Relaxed structures from a DFT study of a free-standing (001) film of 2 cation layers cut from polar orthorhombic (Pca21) ZrO2; polar axis c, with 1 × (F⁻ added on the positive face and O replaced by F on the negative face) per 27 Å² cell, faces named by its polarization as cut

They can include metastable forms, forms that only their symmetry keeps from distorting, and reference structures, such as a clean host or a free molecule. Many lattices were held, and may come from another functional. Learned potentials proposed many of the starting structures, and made any amorphous part.

A film (2 F, 7 O and 4 Zr atoms), relaxed in r2SCAN+rVV10:
13
Lattice="5.0622 0 0 0 5.2732 0 0 0 19.3" pbc="T T F"
F 1.997 0.47 7.024
O 0.553 3.291 8.108
O 4.394 0.609 8.53
Zr 1.154 5.13 8.663
Zr 4 2.52 8.838
O 2.247 1.419 9.686
O 2.727 3.985 9.717
O 4.705 2.081 10.692
O 0.37 4.649 10.766
Zr 3.582 0.267 10.989
Zr 1.549 2.784 11.133
O 2.459 1.454 12.21
F 2.818 4.09 12.276
